Computed values

Formula & Space group & System & Theory & Remark & γ_surf [J/m²] \\
\hline
Li13Cr3Mn2Si10HF10 & P4mm & (112) surface, ISPIN = 1 & r²SCAN & may be polar & 1.03 \\
PbCd2TiO6 & R3 & (0001) surface & r²SCAN & - & 0.79 \\
AuO & P42/mmc & (201) surface & r²SCAN & - & 0.16 \\
ScHgPb & F-43m & (110) surface & r²SCAN & - & 0.27 \\
AgInGeSe4 & I-4 & (101) surface & r2SCAN+rVV10 & - & 0.54 \\
Na2CaMg3Al2S8 & P1 & (110) surface & r²SCAN & - & 0.50 \\
caesium iodate (CsIO3) & R3m & (01-11) surface & r2SCAN+rVV10 & - & 0.47 \\
WSi & P-6m2 & (10-11) surface & r²SCAN & - & 2.59 \\
BiRhTe & P213 & (201) surface & r2SCAN+rVV10 & - & 1.22 \\
PbAs2Po4 & C2/m & (20-1) surface & r2SCAN+rVV10 & - & 0.31 \\
Ga2Ti2O7 & C2/m & (001) surface & r²SCAN & - & 0.69 \\
Dy2YPbB & P4/mmm & (100) surface & r²SCAN & - & 1.13 \\
Te4S & P3221 & (11-20) surface & r2SCAN+rVV10 & - & 0.26 \\
gamma-TeO2 & P212121 & (100) surface & r²SCAN & - & 0.39 \\
La2In2BiSb3 & Pm & (11-2) surface & r2SCAN+rVV10 & - & 0.73 \\
chalcopyrite LiInTe2 & I-42d & (110) surface & r2SCAN+rVV10 & - & 0.43 \\